1. LuYO3 (No. 156): PBEsol CBM effective mass 0.80 m_0
2. ordered InGa0.5Al0.5O3 (No. 8), under +4.5% shear between [100] and [010]: PBEsol CBM effective mass 0.21 m_0
3. Ba2SnTiO6 (No. 123), 2 GPa: r2SCAN (remark: doubtful) CBM effective mass 0.72 m_0
4. Al6P3As2Sb (No. 5), under +1.2% shear between [010] and [001]: PBEsol CBM effective mass 0.28 m_0